{"compound": "Ta₈W", "space_group": "I4/mmm", "method": "PBEsol", "bulk modulus [GPa]": 218}
{"compound": "ZnGa₄Al₅", "space_group": "P2/m", "method": "r²SCAN", "bulk modulus [GPa]": 77}
{"compound": "Y₂Ga₂Se", "space_group": "R-3m", "method": "SevenNet-0 (machine-learned potential)", "bulk modulus [GPa]": 66}
{"compound": "VW4Si10", "space_group": "Fmmm", "method": "PET-OMat-S (machine-learned potential)", "bulk modulus [GPa]": 206}